Computed values

When Hf(NMe2)4 adsorbed on fluorinated β-Ga2O3(010), with 2.9 terminal F and 8.7 bridging F per nm² (molecular adsorbate, areal density 0.73 nm⁻²) is calculated with RPBE-D3//r2SCAN+rVV10 (remark: not checked against measurements; the surface is metastable, as it has a lower form; a bond of the surface opens), the E_slab+ads − E_slab − E_ads,free is -3.06 eV.
We ran HSE06 on r2SCAN geometries on a Zn atom (neighbours O at 1.90, 1.90 and 2.11 Å; nearest metal Ga at 2.89 Å; 2.04 Å from the defect) at an O vacancy (charge +1; the missing O was bonded to 2 Ga and 1 Zn; nearest metals Ga at 1.8 Å, Zn at 2.0 Å, Ga at 2.7 Å, Ga at 3.2 Å and Ga at 3.7 Å) in amorphous Ga-Zn-O with Ga:Zn = 5:1 (remark: not checked against measurements; a learned potential made the glass; the isotropic part lacks core polarization; this form is never the stable one in HSE06) and found that its zinc-67 isotropic hyperfine constant is 99.0 MHz, its smallest-magnitude ⁶⁷Zn A-tensor principal component is 92.0 MHz, its intermediate-magnitude principal value of the ⁶⁷Zn hyperfine tensor is 94.0 MHz and its largest-magnitude ⁶⁷Zn A-tensor principal component is 109 MHz.
When the Fe–Hf pair (neutral atoms, isolated) (ΔE = E_pair − ΣE_atom, lowest electronic state identified) is calculated with scalar-relativistic Hartree-Fock (remark: not checked against measurements), the interaction energy at a separation of 0.7 Å is 669.1 eV, the interaction energy at a separation of 0.8 Å is 370.8 eV and the interaction energy at a separation of 0.9 Å is 212.4 eV.
We ran rev-vdW-DF2 on an adlayer of cod on Si-terminated IrSi(011) (axes b < a < c) (1.57 nm² cell, cod: 1,5-cyclooctadiene) (remark: at best metastable in rev-vdW-DF2; a forced packing, past saturation) and found that its surface work function at 5.1 adsorbates/nm² is 4.00 eV and its layer-averaged Bader charge of the adsorbates at a surface density of 5.1 nm⁻² is -0.69 e.
We ran optB88-vdW//rev-vdW-DF2 on the reaction Co(iPr-amd)* → Co(CH3CH(CH2)NC(CH3)NCH(CH3)CH3)* + H* on Co/Si-terminated CoSi(100) (iPr-amd: N,N'-diisopropylacetamidinate) (remark: the same calculation in rev-vdW-DF2 missed its lab check) and found that its activation energy (Ea) relative to the adsorbed reactant state is 1.11 eV.
When the band of the bend of OH bonded to Si (mixed with the Si-O stretch of OH bonded to Si; the higher in wavenumber of 2 such; 4 modes per cell) at the reacting site after the step Hf-O-H* + HfCl4 → Hf-O-HfCl3* + HCl (earlier: HfCl4 binds at O-H and loses Cl as HCl, then H2O replaces the grafted group's Cl with OH, releasing HCl (three times)) on α-cristobalite SiO2(101) with a single-silanol density of 4.9 nm⁻² (cell area 1.6 nm²) is calculated with DFT (PBEsol) (remark: not checked against measurements; the product may have lower forms), the out-of-plane IR intensity per cell is 160 km/mol.
We ran RPA+rSE@PBEsol//r2SCAN+rVV10 on SiMe3(OMe) adsorbed on hydroxylated monoclinic ZrO2(-111), with 4.5 bridging OH per nm² (coverage 0.75 per nm², intact) (remark: not checked against measurements; a bond of the surface opens) and found that its E_slab+ads − E_slab − E_ads,free is -1.00 eV.
We ran HSE06 hybrid DFT on the C–vacancy complex (C(N)–Vac(N)) in w-AlN (charge +1, spin 1/2, about Cs symmetry, nucleus: N with 4 Al at 1.89 to 1.92 Å, 3.7 Å from the atom with the most spin) and found that its integrated p spin density inside the atomic PAW sphere is 0.022 electrons.
When the gas-phase reaction SF → S + F is calculated with PBE0-D3(BJ), the S-F bond length to the leaving ligand in the reactant is 1.596 angstrom, the total Wiberg-Mayer bond order to the leaving ligand is 0.93, the k_rel (relaxed force constant) of the bond undergoing dissociation is 518 N/m, the QTAIM charge of the leaving ligand in the reactant is -0.64 e and the electronic bond dissociation energy without fragment relaxation is 354 kJ/mol.
When the aqueous oxidation of the Si-Ge bond of SiH2(OH)-GeH3 (a cluster model of SiGe) by peracetic acid (3 further explicit waters, etchant at 1 mol/L, multistep oxidation) is calculated with ωB97M-V/C-PCM//B3LYP-D4 (remark: this method missed its lab check; the change with temperature is unreliable; ωB97M-V's barriers for Ge and SiGe are far above those from measured etch rates), the per-bond log10 TST rate (rate in s⁻¹) for 1 M etchant at T = 80 °C is -1.2.
When Si-C bond breaking in the Si(OH)3-CH2CH2SiH3 model cluster for SiC or SiCO (etchant: HF, solvent: water) (microsolvated by 3 extra waters, 1 mol/L etchant, associative route) is calculated with ωB97M-V/SMD//B3LYP-D4 (remark: this method missed its lab check), the ΔG‡ at 25 °C (maximum rise in G from the reactants or any prior minimum) is 163.0 kJ/mol, the per-bond log10 TST rate (rate in s⁻¹) for 1 M etchant at T = 25 °C is -15.8 and the Eyring log(k2/M⁻¹ s⁻¹) per bond at 25 °C and infinite dilution is -15.8.
When TiO2 (anatase, 8 f.u.) with Sc on 1 of the Ti sites and Cl on 1 of the O sites (energetically preferred among sampled configurations, mechanically free) is calculated with DFT (PBEsol) (remark: the same calculation in r2SCAN+rVV10 missed its lab check; these methods wrongly put other TiO2 phases below rutile), the total-energy difference (this phase minus rutile) is 24.5 meV per formula unit.